Calculated properties

With r²SCAN, we obtain for an added Ta atom in organosilicate glass (SiCOH), methyl-to-silicon ratio 2:3 (q = 0 e, averaged over the simulation cells) (remark: the glass is a bond-switching model) a Bader charge of Ta (at the start of migration) of 2.02 e, a net spin moment (at the start of migration) of 1 μB, a distance from Ta to its nearest atom (at the start of migration) of 1.78 Å and a strain energy of the glass (at the start of migration) of 11.93 eV.